{"formula": "polar o-phase (Pca21) HfO2 (010) film with 6 layers of metal ions and vacuum on both sides", "case": "polar axis c, 2×1 cell, bare, doped with 1 Si for Hf per 53 Å² cell, dopants in the second cation layer at the face with the higher vacuum level before doping", "xc": "LDA on r2SCAN+rVV10 geometries", "remark": "the same calculation in r2SCAN+rVV10 missed its lab check", "energy change on moving Si from the middle of the film to this site (negative if favorable) [eV per Si]": -0.551}
{"formula": "ScAl", "sg": "Pm-3m", "case": "Bi diffusion via vacancies, begun from Bi on an Sc site and an Sc vacancy, lowest pair configuration with Bi relocated to an Al site", "xc": "PBEsol on r2SCAN geometries", "remark": "the same calculation in r2SCAN missed its lab check; the whole cell distorts, so it may depend on the cell's size; may not be converged with the cell's size; an upper bound", "extrinsic diffusion activation energy (fixed vacancy concentration) [eV]": 0.98}